scalar-relativistic r²SCAN run on an isolated pair of neutral Sc and Tl atoms, lowest electronic state found, relative to the separate atoms (remark: not checked against measurements) finished: interaction energy at a separation of 0.7 Å = 746.4 eV, interaction energy at a separation of 0.8 Å = 447.6 eV, interaction energy at a separation of 0.9 Å = 280.3 eV
HSE06 on r²SCAN geometries run on low-density amorphous InGaZnO4 (4.75 g/cm³), Zn atom (neighbours O at 1.90, 1.94, 1.95 and 2.25 Å; nearest metal Ga at 3.06 Å; 2.4 Å from the defect) at interstitial H (charge +1; as a hydroxyl; nearest metals Zn at 2.4 Å, Zn at 2.4 Å, Ga at 2.7 Å, In at 2.9 Å and Zn at 3.4 Å) (remark: such values missed their lab check; a learned potential made the glass) finished: ⁶⁷Zn quadrupolar coupling constant C_Q = 28.4 MHz, EFG asymmetry parameter η = 0.42
r2SCAN run on Ga2O3 (#12), β-Ga2O3 structure, b < c < a, β = 104°, uniaxial strain perpendicular to (100), in-plane lattice parameters fixed (remark: not checked against measurements; approximate; only a few wavevectors were tested) finished: true stress at the onset of the first instability (elastic) = 14.2 GPa, engineering strain at which the crystal first becomes unstable in tension = 8.5 %
r²SCAN on r²SCAN+rVV10 geometries run on amorphous SiO2 with one OH group to six Si (modelled as Si36O75H6), one HF molecule, at one cell's bottleneck, in a ring of 9 Si and 9 O atoms, centred 2.17 Å from the nearest atom of the undisturbed glass, closest contact H to O 1.73 Å (remark: not checked against measurements; the glass is a bond-switching model) finished: overall permeation barrier along the optimal minimum-energy path (MEP) through the glass, referenced to the isolated gas species = -0.01 eV, bottleneck energy of the easiest diffusion path through the glass, relative to the most stable site = 0.58 eV